DFT results

1. tetragonal BaSrPb2O6 (P4/mmm): SevenNet-l3i5 (machine-learned potential) (remark: without LO-TO splitting) highest-frequency Γ mode without LO–TO splitting 577 1/cm
2. rhombohedral ZnSiN2 (R3m), (0001) biaxial strain, ε_∥ = +1.5%, ε_⊥ = 0: DFT (PBE) (remark: without LO-TO splitting) highest-frequency Γ mode without LO–TO splitting 963 1/cm
3. rhombohedral HgZnSSe (R3m), pressurized to 2 GPa: Stillinger-Weber (force field) (remark: without LO-TO splitting) highest-frequency Γ mode without LO–TO splitting 437 1/cm
4. orthorhombic Al6PAs3Sb2 (Pmm2): DFT-LDA (remark: without LO-TO splitting) highest-frequency Γ mode without LO–TO splitting 409 1/cm
5. cubic CdSe (F-43m), +1.5% biaxial strain parallel to (111): r2SCAN meta-GGA (remark: without LO-TO splitting) highest-frequency Γ mode without LO–TO splitting 159 1/cm [experiment: unstrained CdSe (zincblende, F-43m): zone-centre TO phonon = 169 cm⁻¹ (300 K)]
6. tetragonal Ge2ZrSnO6 (P4/mmm): DFT-LDA (remark: without LO-TO splitting) highest-frequency Γ mode without LO–TO splitting 875 1/cm
7. InBiPBr, two-dimensional crystal, under an in-plane biaxial strain of +2%: MACE-MPA-0 (machine-learned potential) (remark: without LO-TO splitting) highest-frequency Γ mode without LO–TO splitting 211 1/cm
8. orthorhombic Cd2Be2S3Se (Pmm2): PET-MAD-S 1.6+D3(BJ) (machine-learned potential) (remark: without LO-TO splitting) highest-frequency Γ mode without LO–TO splitting 577 1/cm
9. tetragonal Sr2RuNbO6 (I4/m): DFT (PBEsol) (remark: without LO-TO splitting) highest-frequency Γ mode without LO–TO splitting 813 1/cm
10. CaCuOS (Pmmm): MACE-MPA-0 (machine-learned potential) (remark: without LO-TO splitting) highest-frequency Γ mode without LO–TO splitting 424 1/cm
11. C15 TaV2, uniaxially strained by +2% along [001]: r2SCAN meta-GGA (remark: without LO-TO splitting) highest-frequency Γ mode without LO–TO splitting 355 1/cm
12. hexagonal Ag6NAs (P-6m2): PET-OMat-S (machine-learned potential) (remark: without LO-TO splitting) highest-frequency Γ mode without LO–TO splitting 261 1/cm
13. Ga2AlAs2Sb (Imm2), -0.75% uniaxial strain along [100]: DFT (PBEsol) (remark: without LO-TO splitting) highest-frequency Γ mode without LO–TO splitting 358 1/cm
14. hexagonal ZrSe (P63/mmc): PET-OMat-S (machine-learned potential) (remark: without LO-TO splitting) highest-frequency Γ mode without LO–TO splitting 209 1/cm
15. cubic GaY3N4 (P-43m): DFT (PBE) (remark: without LO-TO splitting) highest-frequency Γ mode without LO–TO splitting 563 1/cm
16. tetragonal NaLiCu2Se2 (P4mm), uniaxially strained by +1.5% along [001]: MACE-MPA-0 (machine-learned potential) (remark: without LO-TO splitting) highest-frequency Γ mode without LO–TO splitting 216 1/cm